Calculated properties

According to rev-vdW-DF2, HfCl<sub>3</sub> (P6<sub>3</sub>/mcm) (remark: not checked against measurements; has imaginary modes; open d shells are described poorly without a U) has a harmonic enthalpy of formation at 298 K (from solid Hf and Cl2 gas at 1 bar) of -1.830 eV/atom. According to optB88-vdW//rev-vdW-DF2, Sc<sub>7</sub>P<sub>3</sub> (P6<sub>3</sub>mc) (remark: not checked against measurements) has a harmonic enthalpy of formation at 298 K (from solid Sc and black phosphorus) of -1.014 eV/atom. According to r2SCAN+rVV10//rev-vdW-DF2, V6Si5 (Ibam) has a harmonic enthalpy of formation at 298 K of -0.587 eV/atom. At the rev-vdW-DF2 level, B2 ScAl shows a harmonic enthalpy of formation at 298 K of -0.472 eV/atom. At the optB88-vdW//rev-vdW-DF2 level, Ta<sub>2</sub>P (Pnnm) (remark: not checked against measurements) shows a harmonic enthalpy of formation at 298 K (from solid Ta and black phosphorus) of -0.698 eV/atom. According to r2SCAN+rVV10//rev-vdW-DF2, Co3O4 (Fd-3m) (remark: not checked against measurements; open d shells are described poorly without a U) has a harmonic enthalpy of formation at 298 K (from solid Co and O2 gas at 1 bar) of -1.420 eV/atom. According to optB88-vdW//rev-vdW-DF2, Zr<sub>3</sub>Si (P4<sub>2</sub>/n) has a harmonic enthalpy of formation at 298 K of -0.542 eV/atom. At the RPBE//rev-vdW-DF2 level, Zr<sub>4</sub>Al<sub>3</sub> (P6/mmm) shows a harmonic enthalpy of formation at 298 K of -0.460 eV/atom. According to RPBE//rev-vdW-DF2, TiCl<sub>2</sub> (R3m) (remark: not checked against measurements) has a harmonic enthalpy of formation at 298 K (from solid Ti and Cl2 gas at 1 bar) of -1.376 eV/atom. At the r2SCAN+rVV10//rev-vdW-DF2 level, V2C (Pbcn) (remark: not checked against measurements) shows a harmonic enthalpy of formation at 298 K of -0.589 eV/atom. At the r2SCAN+rVV10//rev-vdW-DF2 level, ZrP<sub>2</sub> (Pnma) (remark: not checked against measurements) shows a harmonic enthalpy of formation at 298 K (from solid Zr and black phosphorus) of -1.122 eV/atom. According to rev-vdW-DF2, ZnP<sub>4</sub> (P4<sub>1</sub>2<sub>1</sub>2) (remark: not checked against measurements) has a harmonic enthalpy of formation at 298 K (from solid Zn and black phosphorus) of -0.114 eV/atom. According to optB88-vdW//rev-vdW-DF2, ZrI<sub>3</sub> (P6<sub>3</sub>/mcm) (remark: not checked against measurements; has imaginary modes) has a harmonic enthalpy of formation at 298 K (from solid Zr and I2 gas at 1 bar) of -1.324 eV/atom. At the rev-vdW-DF2 level, ZrI<sub>4</sub> (C2/c) (remark: not checked against measurements; has imaginary modes) shows a harmonic enthalpy of formation at 298 K (from solid Zr and I2 gas at 1 bar) of -1.230 eV/atom. According to r2SCAN+rVV10//rev-vdW-DF2, RuO<sub>2</sub> (P4<sub>2</sub>/mnm) (remark: not checked against measurements; open d shells are described poorly without a U) has a harmonic enthalpy of formation at 298 K (from solid Ru and O2 gas at 1 bar) of -1.230 eV/atom. According to RPBE//rev-vdW-DF2, AlB<sub>2</sub> (P6/mmm) (remark: not checked against measurements) has a harmonic enthalpy of formation at 298 K of -0.043 eV/atom.